Computed values

## CoCu₂ (I4/mmm)
r2SCAN results
magnetic moment: 0.58 μB per atom

## CdZn₅Te₆ (P1), point defect V(Te)⁰ (site 3 of 6), 24 atoms per supercell, pure elements as reference
r2SCAN results
formation energy: 3.45 eV

## LiSbSe₂, point defect S(Se) (6-fold site) in a sheet, site fraction 1/16
PBE+D3(BJ) results
calculated gap between filled and empty levels: 0.139 eV

## InGa₂N₃(100) surface (Cmc2₁), film thickness 5.0 Å
PBE results
surface energy: 1.56 J/m²

## Ge2Sb2Te5 (P-1), (110) surface, 10.1 Å film
PBE results
remark: doubtful: it includes the strain energy of another functional's geometry
surface energy: 0.11 J/m²

## InSb-I(110) surface, film thickness 7.0 Å
HSE06 results
ionization energy: 4.97 eV
observed: ionisation energy 4.84 eV (single crystal, (110) face, 1x1 surface)

## NaLiTaNbO₆ (R3)
MACE-MPA-0 (machine-learned potential) results
elastic Debye temperature: 460.6 K

## W₄Se₅Te₃ (P3m1), point defect Se(W)⁰ (site 2 of 4), 36 atoms per supercell, pure elements as reference
PBE+D3(BJ) results
formation energy: 3.51 eV

## SrCl2, (010) film, about 13 Å thick, with F for the outermost Cl
revPBE+D3(BJ) results
electron affinity: 1.25 eV

## TaMoSe₄, point defect V(Mo)⁰ in a sheet, 36 atoms per supercell, pure elements as reference
r2SCAN results
remark: doubtful: it includes the strain energy of another functional's geometry
formation energy: 4.57 eV

## hexagonal Na₃Sb(0001) surface, film thickness 9.5 Å
LDA results
remark: doubtful: it includes the strain energy of another functional's geometry
surface energy: 0.32 J/m²

## antifluorite Li₂O(111) surface, film thickness 7.9 Å
LDA results
electron affinity: 1.03 eV

## SnSi₃O₈ (P2/m), point defect Sb(Si) (site 2 of 2), site fraction 1/12
PBE results
lattice constant a: 4.421 Å
lattice constant b: 2.883 Å
lattice constant c: 8.899 Å
mean distance from the doped site to its 6 nearest neighbours: 2.080 Å
change in volume per atom: 3.983 %

## Ir2Pd (I4/mmm)
PBE results
density of states within about 0.4 eV of the Fermi level: 1.232 states/eV per atom

## Mg3CdF8 (Pmmm), neutral F vacancy (site 2 of 4), 36-atom cell, from the pure elements
SevenNet-l3i5 (machine-learned potential) results
formation energy: 5.19 eV

## NbVO₅ (Cm)
HSE03 results
calculated band gap: 2.91 eV

## ZrTiN₂ (R3̄m), point defect Zr(Ti)⁰, 32 atoms per supercell
revTPSS results
density of states within about 0.4 eV of the Fermi level: 0.361 states/eV per atom

## CuO (P4₂/mmc), point defect Oᵢ⁰, Cu-rich environment, 32 atoms per supercell
PET-MAD-S 1.6 (machine-learned potential) results
formation energy: 3.14 eV

## sinoite (Si₂N₂O), (010) face, film thickness 8.3 Å
LDA results
calculated smallest direct gap: 3.054 eV

## K₃NaTeSO₈ (P3m1)
r2SCAN results
remark: doubtful: it includes the strain energy of another functional's geometry
energy of mixing from K3NaS2O8 and K3NaTe2O8 in the P-3m1 structure: 20.26 meV/atom

## B20 PtAl (P213)
PBEsol results
lattice constant a: 4.868 Å
density: 12.79 g/cm³
mean distance to the nearest neighbour: 2.596 Å
shortest distance between two atoms: 2.596 Å
observed: a = 4.866 Å (FeSi type), density 12.8 g/cm³ (X-ray)

## Al₃InN₄ (P4̄3m)
PBE results
calculated widest gap near the Fermi level: 2.478 eV
calculated gap between filled and empty levels: 2.478 eV

## MgMn₄O₆ (P1̄), point defect Ru(Mn) (site 1 of 2), site fraction 1/12
PBEsol results
substitution energy: 2.58 eV

## SnSi₂CGe₂(100) surface (Imm2), film thickness 5.8 Å
PBEsol results
density of states within about 0.2 eV of the Fermi level: 0.311 states/eV per atom